According to r²SCAN+rVV10, pyridine adsorbed on bare tetragonal W2N(001), of the β-Mo2N type (adsorbed without dissociation, 0.68/nm²) (remark: the surface is metastable, as it has a lower form) has a closest bonding distance of adsorbate C to surface W of 2.21 Å, a closest bonding distance of adsorbate N to surface W of 2.08 Å, a largest C-C bond length change, adsorbed minus free molecule of 0.106 Å and a largest C-N bond length change, adsorbed minus free molecule of 0.080 Å. At the rev-vdW-DF2 level, CF2 on the clean W-terminated WC(0001) surface (adsorbed without dissociation, 1.14/nm²) (remark: at best metastable, as a reacted form is lower in r2SCAN+rVV10) shows a closest bonding distance of adsorbate C to surface W of 2.10 Å.